{"compound": "gaseous GaCl(NH2)2", "system": "name: diamidochlorogallium", "method": "binary-encounter-Bethe (BEB) theory on G0W0 levels//ωB97X-D3(BJ)", "remark": "this method missed its lab check", "peak total electron-impact ionization cross section [Å²]": 11.6}
{"compound": "gaseous ZnFBr", "system": "name: bromofluorozinc", "method": "binary-encounter-Bethe (BEB) theory on G0W0 levels//ωB97X-D3(BJ)", "remark": "this method missed its lab check", "peak total electron-impact ionization cross section [Å²]": 7.88}
{"compound": "gaseous Si(nPr)F2", "system": "name: difluoro(propyl)silicon", "method": "binary-encounter-Bethe (BEB) theory on Hartree-Fock orbitals with an ωB97M-V threshold", "remark": "this method missed its lab check", "peak total electron-impact ionization cross section [Å²]": 12.0}
{"compound": "gaseous InMe3(NHMe2)", "system": "name: (dimethylamine)trimethylindium", "method": "binary-encounter-Bethe (BEB) theory on Hartree-Fock orbitals with an ωB97M-V threshold", "remark": "this method missed its lab check", "peak total electron-impact ionization cross section [Å²]": 21.6}
{"compound": "gaseous SrMe", "system": "name: methylstrontium", "method": "binary-encounter-Bethe (BEB) theory on G0W0 levels//ωB97X-D3(BJ)", "remark": "this method missed its lab check", "peak total electron-impact ionization cross section [Å²]": 10.1}
{"compound": "gaseous MoCl3Br2", "system": "name: dibromotrichloromolybdenum", "method": "binary-encounter-Bethe (BEB) theory on G0W0 levels//ωB97X-D3(BJ)", "remark": "not checked against measurements", "peak total electron-impact ionization cross section [Å²]": 23.8, "electron energy at the peak of the ionization cross section [eV]": 66}
{"compound": "gaseous SiMe2(OH)2", "system": "name: dihydroxydimethylsilane", "method": "binary-encounter-Bethe (BEB) theory on Hartree-Fock orbitals with an ωB97M-V threshold", "remark": "this method missed its lab check", "peak total electron-impact ionization cross section [Å²]": 11.8}
{"compound": "gaseous Rh(CO)(PH3)", "system": "name: carbonyl(phosphine)rhodium", "method": "binary-encounter-Bethe (BEB) theory on G0W0 levels//ωB97X-D3(BJ)", "remark": "not checked against measurements", "peak total electron-impact ionization cross section [Å²]": 15.7, "electron energy at the peak of the ionization cross section [eV]": 71}
{"compound": "gaseous SbH2(SH)", "system": "name: dihydrido(sulfanyl)antimony", "method": "binary-encounter-Bethe (BEB) theory on Hartree-Fock orbitals with an ωB97M-V threshold", "remark": "this method missed its lab check", "peak total electron-impact ionization cross section [Å²]": 9.76}
{"compound": "gaseous CaMe2", "system": "name: dimethylcalcium", "method": "binary-encounter-Bethe (BEB) theory on Hartree-Fock orbitals with an ωB97M-V threshold", "remark": "this method missed its lab check", "peak total electron-impact ionization cross section [Å²]": 11.3}
{"compound": "gaseous In(OH)2", "system": "name: dihydroxoindium", "method": "binary-encounter-Bethe (BEB) theory on G0W0 levels//ωB97X-D3(BJ)", "remark": "this method missed its lab check", "peak total electron-impact ionization cross section [Å²]": 8.71}
{"compound": "gaseous AlCl3(thf)", "system": "name: trichloro(tetrahydrofuran)aluminium", "method": "binary-encounter-Bethe (BEB) theory on Hartree-Fock orbitals with an ωB97M-V threshold", "remark": "this method missed its lab check", "peak total electron-impact ionization cross section [Å²]": 22.0}
{"compound": "gaseous CoCl2(NCMe)", "system": "name: (acetonitrile)dichlorocobalt", "method": "binary-encounter-Bethe (BEB) theory on G0W0 levels//ωB97X-D3(BJ)", "remark": "not checked against measurements", "peak total electron-impact ionization cross section [Å²]": 16.3, "electron energy at the peak of the ionization cross section [eV]": 82}
{"compound": "gaseous Ge(allyl)2", "system": "name: bis(allyl)germanium", "method": "binary-encounter-Bethe (BEB) theory on Hartree-Fock orbitals with an ωB97M-V threshold", "remark": "this method missed its lab check", "peak total electron-impact ionization cross section [Å²]": 18.7}
{"compound": "gaseous GeCl3(hfac)", "system": "name: trichloro(hexafluoroacetylacetonato)germane", "method": "binary-encounter-Bethe (BEB) theory on Hartree-Fock orbitals with an ωB97M-V threshold", "remark": "this method missed its lab check", "peak total electron-impact ionization cross section [Å²]": 24.9}
{"compound": "gaseous AlMe(OiPr)", "system": "name: isopropoxo(methyl)aluminium", "method": "binary-encounter-Bethe (BEB) theory on G0W0 levels//ωB97X-D3(BJ)", "remark": "this method missed its lab check", "peak total electron-impact ionization cross section [Å²]": 17.2}
{"compound": "gaseous Zn(NHtBu)2", "system": "name: bis(tert-butylamido)zinc", "method": "binary-encounter-Bethe (BEB) theory on Hartree-Fock orbitals with an ωB97M-V threshold", "remark": "this method missed its lab check", "peak total electron-impact ionization cross section [Å²]": 28.2}
{"compound": "gaseous SOF2", "system": "name: thionyl fluoride", "method": "binary-encounter-Bethe (BEB) theory on G0W0 levels//ωB97X-D3(BJ)", "remark": "this method missed its lab check", "peak total electron-impact ionization cross section [Å²]": 6.36}
{"compound": "gaseous Rh(allyl)2", "system": "name: bis(allyl)rhodium", "method": "binary-encounter-Bethe (BEB) theory on G0W0 levels//ωB97X-D3(BJ)", "remark": "not checked against measurements", "peak total electron-impact ionization cross section [Å²]": 24.3, "electron energy at the peak of the ionization cross section [eV]": 70}
{"compound": "gaseous Cu(nacnac)(PF3)", "system": "name: (N,N'-dimethyl-2,4-pentanediiminato)(trifluorophosphine)copper", "method": "binary-encounter-Bethe (BEB) theory on Hartree-Fock orbitals with an ωB97M-V threshold", "remark": "not checked against measurements", "peak total electron-impact ionization cross section [Å²]": 27.6, "electron energy at the peak of the ionization cross section [eV]": 90}
{"compound": "gaseous GaMe2(OPh)", "system": "name: dimethyl(phenoxo)gallium", "method": "binary-encounter-Bethe (BEB) theory on Hartree-Fock orbitals with an ωB97M-V threshold", "remark": "this method missed its lab check", "peak total electron-impact ionization cross section [Å²]": 22.5}
{"compound": "gaseous SO(OH)", "system": "name: hydroxooxosulfur", "method": "binary-encounter-Bethe (BEB) theory on G0W0 levels//ωB97X-D3(BJ)", "remark": "this method missed its lab check", "peak total electron-impact ionization cross section [Å²]": 6.57}
{"compound": "gaseous Pd(PMe3)", "system": "name: (trimethylphosphine)palladium", "method": "binary-encounter-Bethe (BEB) theory on G0W0 levels//ωB97X-D3(BJ)", "remark": "not checked against measurements", "peak total electron-impact ionization cross section [Å²]": 23.3, "electron energy at the peak of the ionization cross section [eV]": 68}
{"compound": "gaseous ZrCl3(NCO)", "system": "name: trichloro(isocyanato)zirconium", "method": "binary-encounter-Bethe (BEB) theory on G0W0 levels//ωB97X-D3(BJ)", "remark": "not checked against measurements", "peak total electron-impact ionization cross section [Å²]": 18.3, "electron energy at the peak of the ionization cross section [eV]": 76}